compound & symmetry & case & functional & remark & result \\
\hline
perovskite CrMn$_{2}$SbO$_{6}$ & - & neutral missing antimony atom ($\mathrm{v_{Sb}}$), supercell of 40 atoms & r²SCAN+rVV10 & not the ground state & total spin magnetic moment of the cell 47 Bohr magnetons; largest single-site spin moment (m$_{max}$) 4.230 Bohr magnetons \\
Sc5Al3 & P4/mmm & - & PET-OMAD-S (machine-learned potential) & - & Hill-averaged shear modulus G$_{H}$ 35.22 GPa; Hill Young's modulus E$_{H}$ 89.12 GPa; C$_{11}$ 105.3 GPa; C$_{12}$ 22.64 GPa; C$_{13}$ 59.78 GPa; C$_{33}$ 76.03 GPa \\
Sr$_{2}$Au(001) slab & Pnnm & slab thickness = 4.5 Å & r2SCAN & - & work function Φ 2.78 eV \\
InAl$_{4}$PSb$_{4}$(100) slab & I-4 & slab thickness = 4.8 Å & MACE-MPA-0+D3(BJ) (machine-learned potential) & - & specific surface energy 0.90 J/m² \\
Y$_{8}$C$_{3}$NS$_{4}$ & R-3m & neutral missing sulfur atom ($\mathrm{v_{S}}$) (site 2 of 2), supercell of 32 atoms & HSE03 & - & N(E) within ~0.4 eV of E$_{F}$ 0.187 states/eV per atom \\
Cu$_{2}$CdIn$_{2}$Se$_{5}$(010) slab & Cm & slab thickness = 6.2 Å & HSE12 & - & calculated energy gap 0.51 eV \\
SnGe$_{4}$S$_{4}$Se & Cm & neutral missing germanium atom ($\mathrm{v_{Ge}}$) (site 1 of 4), 30-atom supercell, referenced to the pure elements & r²SCAN+rVV10 & - & E$_{f}$ -0.09 eV \\
HfTi5N4 & P-1 & O substituting for N (next to 1 Hf and 5 Ti), 1 in 12 & GAM & doubtful: it includes the strain energy of another functional's geometry & substitution energy -1.48 eV \\
MgPd2Ag6 & C2/m & (001) surface, 6.0 Å film & BLYP & - & N(E) within ~0.2 eV of E$_{F}$ 0.322 states/eV per atom \\
Pd$_{4}$Ag$_{2}$Hg & Immm & - & SevenNet-l3i5 (machine-learned potential) & - & polycrystalline transverse sound velocity 1.724 km/s; Debye temperature from elastic constants 225.4 K \\
B$_{7}$P$_{2}$As$_{3}$Sb$_{2}$ & R3m & silicon at the boron position ($\mathrm{Si_{B}}$) (next to 1 As and 3 P), sublattice concentration 1/28 & r2SCAN & - & substitution energy 1.24 eV \\
Ta$_{5}$Te$_{2}$ & I4/mmm & two-dimensional (2D) nanosheet, 1 monolayer & r²SCAN+D3(BJ) & - & mean nearest-neighbour distance 2.872 Å; thickness between the outermost atoms 9.211 Å; cell length a 3.442 Å \\
NiSi & P4/mmm & (101) surface, 10.1 Å film & r2SCAN & - & N(E) within ~0.2 eV of E$_{F}$ 0.319 states/eV per atom \\
Fe$_{3}$Pt$_{4}$Cu & P4/mmm & chromium at the iron position ($\mathrm{Cr_{Fe}}$) (site 1 of 2), doped with 8.33% chromium & PBEsol & doubtful & N(E) within ~0.4 eV of E$_{F}$ 0.751 states/eV per atom; spin polarisation near the Fermi level -29.98 %; total spin magnetic moment of the cell 34.4 Bohr magnetons; largest single-site spin moment (m$_{max}$) 3.012 Bohr magnetons \\
Ti4CoAl3 & Cm & (010) surface, 7.5 Å film & r²SCAN+rVV10 & - & work function Φ 3.74 eV \\
HfAu$_{2}$Zn & - & (110) surface slab, around 9 angstroms thick, outermost hafnium swapped out for manganese & PBEsol & - & N(E) within ~0.2 eV of E$_{F}$ 0.469 states/eV per atom; spin polarisation near the Fermi level -13.85 %; largest single-site spin moment (m$_{max}$) 4.198 Bohr magnetons \\
ScHfZr2 & P4/mmm & - & r2SCAN & - & N(E) within ~0.4 eV of E$_{F}$ 1.354 states/eV per atom \\
PtPd$_{2}$Al & I4/mcm & - & r2SCAN & - & N(E) within ~0.2 eV of E$_{F}$ 0.534 states/eV per atom \\
C15 NbCr$_{2}$ & Fd-3m & - & rev-vdW-DF2 & - & N(E) within ~0.4 eV of E$_{F}$ 1.137 states/eV per atom \\
Rb$_{2}$ScAgF$_{6}$ & I4/mmm & oxygen at the fluorine position ($\mathrm{O_{F}}$), sublattice concentration 1/18 & PBEsol & doubtful: the moment doesn't fit the electron count, so bands are partly filled on this k-mesh & total spin magnetic moment of the cell 0.845 Bohr magnetons; largest single-site spin moment (m$_{max}$) 0.372 Bohr magnetons \\
NaCuC$_{2}$(110) slab & P4/mmm & slab thickness = 13.1 Å & PBEsol+D3(BJ) & - & electron affinity 3.99 eV \\
Mg2LaPt & Cmcm & - & optB86b-vdW & doubtful: it includes the strain energy of another functional's geometry & ΔH$_{f}$ -0.71 eV atom⁻¹ \\
Ga$_{6}$Al$_{2}$N$_{5}$As$_{3}$ & P1 & neutral gallium-on-aluminum antisite defect ($\mathrm{Ga_{Al}}$) (next to 4 N), 32-atom supercell, referenced to the pure elements & PBEsol & doubtful: it relaxed to a cell whose proportions differ from the given one's by over 8% & E$_{f}$ 1.38 eV \\
NdTeCl(001) slab & P4/nmm & slab thickness = 8.0 Å & v2-sregTM & - & largest single-site spin moment (m$_{max}$) 2.891 Bohr magnetons \\
VSe$_{2}$H & R3m & - & LDA & - & hole eff. mass (directional harmonic avg.) 2.887 m0 \\
RbInPo & Cmcm & - & PBEsol & - & N(E) within ~0.2 eV of E$_{F}$ 0.104 states/eV per atom \\
Sc3RuGa2Zn3 & P-62m & - & r2SCAN & - & calculated energy gap 0.00 eV \\
Mg2Cd2HgSeTe4 & Cm & - & PBEsol & - & Hill-averaged shear modulus G$_{H}$ 13.10 GPa; Hill Young's modulus E$_{H}$ 35.46 GPa; highest Γ-point phonon frequency of the simulation cell 277.2 1/cm; alloy formation enthalpy from the Imm2 parent compounds Cd$_{4}$HgSeTe$_{4}$ and Mg$_{4}$HgSeTe$_{4}$ 2.119 meV atom⁻¹; Poisson's ratio (Hill) 0.354; longitudinal sound velocity v$_{l}$ (polycrystalline) 3.268 km/s \\
ordered PbSe$_{0.25}$Te$_{0.75}$ & P-1 & bismuth at the lead position ($\mathrm{Bi_{Pb}}$) (next to 1 Se and 5 Te), sublattice concentration 1/16 & HLE17 & - & calculated widest gap in the density of states around E$_{F}$ 1.169 eV; calculated E$_{gap}$ (HOMO-LUMO) 0.000 eV \\
Sr$_{2}$Ga$_{2}$Al & C2/m & - & r2SCAN & - & N(E) within ~0.4 eV of E$_{F}$ 0.470 states/eV per atom \\
Pd$_{6}$S & P-31c & platinum at the palladium position ($\mathrm{Pt_{Pd}}$), sublattice concentration 1/36 & LDA & doubtful: it includes the strain energy of another functional's geometry & substitution energy 0.15 eV \\
La2Pd2SiAs & P-6m2 & (11-20) surface, 8.6 Å film & HSE06 & - & calculated energy gap 0.00 eV \\